1. vacancy-ordered double perovskite rubidium hafnium chloride(111), 5.8 Å film: r2SCAN+rVV10 surface energy 0.15 J/m2
2. Be2ZnTe3(010) (space group Cc), 6.1 Å film: LDA (remark: doubtful: it includes the strain energy of another functional's geometry) surface energy 0.65 J/m2
3. Au6Ag2In(001) (space group C2/m), 8.2 Å film: r2SCAN+SOC (remark: doubtful: it includes the strain energy of another functional's geometry) surface energy 1.15 J/m2
4. Zr3N2(010) (space group Immm), 9.0 Å film: r2SCAN surface energy 1.64 J/m2
5. CaPdGa2Ge(100) (space group I4mm), 6.2 Å film: vdW-DF3-opt1 surface energy 1.07 J/m2
6. K2PtSb2 (space group Cmcm), (010) surface, 14.5 Å film: PBEsol surface energy 0.17 J/m2
7. V2FePt3(010) (space group Cmmm), 17.0 Å film: PET-OMat-S (machine-learned potential) (remark: not the ground state) surface energy 2.37 J/m2
8. La2AsSb(110) (space group P4/mmm), 12.6 Å film: PET-OMat-S (machine-learned potential) surface energy 0.47 J/m2
9. ScZr2Zn6(10-10) (space group P6/mmm), 19.2 Å film: r2SCAN surface energy 1.84 J/m2
10. BaY2NiO5(100) (space group Immm), 3.7 Å film: HSE06 (remark: not the ground state) surface energy 1.03 J/m2
11. ZrNiSi(001) (space group P4/nmm), 12.7 Å film: LDA (remark: doubtful: it includes the strain energy of another functional's geometry) surface energy 1.93 J/m2
12. CaAg2Ga (space group R-3m), (11-20) surface, 11.3 Å film: r2SCAN surface energy 0.96 J/m2